1. MgZn6O7 (space group Cm, no. 8), neutral vacancy on the O sublattice (V_O) (site 2 of 7), vs. pure elements, 28 atoms/cell: DFT-HSE06 formation enthalpy 4.46 eV
2. ZrNbMn4 (space group P-3m1, no. 164): DFT-HSE06 (remark: doubtful: it includes the strain energy of another functional's geometry) ΔEf 0.22 eV atom⁻¹
3. ZnAlAsS (space group R3m, no. 160), (11-20) face, 3.9 Å thick film: PET-OMAD-S+D3(BJ) (machine-learned potential) surface energy per unit area 0.77 J m⁻²
4. MgZrPd2 (space group Fm-3m), (110) surface, 4.6 Å film: DFT-r2SCAN DOS near EF (about ±0.2 eV) 0.778 states/eV per atom
5. Ba4GeP (space group P4/mmm, no. 123), substitutional Cl on the P site (Cl_P), 1 of 4 replaced: DFT (LDA) DOS near EF (about ±0.4 eV) 1.013 states/eV per atom
6. Sr4SbBr5 (space group C2/m, no. 12), (010) face, 6.9 Å thick film: DFT-PBEsol calculated energy gap 0.37 eV
7. Sc5ZrP6 (space group C2/m, no. 12), (010) face, 5.6 Å thick film: DFT-PBEsol DOS near EF (about ±0.2 eV) 0.476 states/eV per atom
8. Cd3HgMg2O6 (space group P1, no. 1): HSE12 (remark: doubtful: it includes the strain energy of another functional's geometry) mixing enthalpy with respect to Cmc21 Hg2MgO3 and Cmc21 Cd2MgO3 -1.268 meV/atom
9. Fe2Co3PdPt (space group Cm, no. 8): PET-OMat-S (machine-learned potential) bulk modulus 138 GPa
10. SnTaNbO6 (space group Cm, no. 8): MACE-MPA-0 (machine-learned potential) mean atomic volume 15.3 A^3/atom
11. LaScPd2 (space group P4/mmm), neutral La vacancy, 32-atom cell: optB88-vdW DOS near EF (about ±0.4 eV) 0.784 states/eV per atom
12. Zr5Sb4 (space group P63/mcm, no. 193), substitutional Bi on the Sb site (Bi_Sb) (8-fold site), 1 of 16 replaced: DFT-r2SCAN DOS near EF (about ±0.4 eV) 0.569 states/eV per atom
13. MgAg2SiSSe3 (space group Cm, no. 8), (010) face, 4.1 Å thick film: DFT-PBEsol CBM depth below vacuum 3.45 eV
14. Sr4Bi2Sb (space group I-42d, no. 122): DFT (LDA) DOS near EF (about ±0.4 eV) 0.754 states/eV per atom
15. Ta2Co3Cu3 (space group Cm, no. 8), (010) face, 5.4 Å thick film: HISS calculated energy gap 0.00 eV
16. K2Ti2O5 (space group C2/m), S substituting for O (next to 1 Ti), 1 in 20: WC (remark: doubtful: it includes the strain energy of another functional's geometry) substitution energy 2.56 eV
17. HfSHBr (space group R3m, no. 160), 2D form, 2-layer: DFT-PBEsol hole effective mass (harmonic mean over directions) 0.560 m_e
18. Pd2AsTe (space group P21/c, no. 14), (010) face, 9.7 Å thick film: DFT-PBEsol vacuum work function 4.88 eV
19. lutetium phosphate (LuPO4) (space group I41/a, no. 88), (001) face, 13.7 Å thick film: r2SCAN+rVV10 valence band maximum below the vacuum level 7.62 eV
20. Ni2Sn (space group P63/mmc, no. 194), (11-20) face, 8.5 Å thick film: MACE-MPA-0 (machine-learned potential) surface energy per unit area 1.20 J m⁻²
21. ZrCuGa (space group Imm2, no. 44), neutral Cu antisite on the Ga site (Cu_Ga), vs. pure elements, 24 atoms/cell: DFT-r2SCAN formation enthalpy 1.38 eV
22. Mg2Al4Ti2SO11 (space group P1, no. 1), distant dopant pair: DFT-HSE06 lattice parameter a 7.458 Å, lattice constant b 7.588 Å, c-axis lattice parameter 7.217 Å, shortest S–S distance 4.578 Å
23. NiAu2 (space group I4/mmm, no. 139), (110) face, 10.0 Å thick film: DFT-PBEsol surface energy per unit area 1.57 J m⁻²
24. tricopper silicide (Cu3Si) (space group Pm-3m, no. 221), (111) face, 4.2 Å thick film: DFT-r2SCAN calculated energy gap 0.00 eV
25. alpha-Cu3V2O8 (space group P-1), (001) surface, 6.1 Å film: DFT-HSE06 valence band maximum below the vacuum level 7.76 eV
26. CaBe2Ge2-type CeNi2As2: DFT-HSE06 DOS near EF (about ±0.2 eV) 0.524 states/eV per atom
27. Ba2GaAsP (space group Pmmn): rMS-RPBEl DOS near EF (about ±0.2 eV) 0.356 states/eV per atom
28. La3Y2Se6 (space group C2/m): r2SCAN+D3(BJ) lattice parameter a 7.265 Å, lattice constant b 4.195 Å, c-axis lattice parameter 20.50 Å
29. Hf2Ti2N3 (space group C2/m): r2SCAN+rVV10+SOC ΔEf -1.82 eV atom⁻¹
30. Ca2Zn3Ge (space group Pmc21, no. 26), (110) face, 7.6 Å thick film: BEEF-vdW DOS near EF (about ±0.2 eV) 0.612 states/eV per atom
31. InNbO3 (space group R-3, no. 148): r2SCAN+rVV10 mean atomic volume 16.8 A^3/atom
32. Si8Ge5Sn3 (space group P1, no. 1): DFT-r2SCAN lattice parameter a 4.029 Å, lattice constant b 9.011 Å, c-axis lattice parameter 10.74 Å